Computed values

Within PBEsol, NaLi$_{3}$C$_{2}$O$_{6}$ in C2/m, #12 is found to have a heat of formation of -1.8 eV per atom.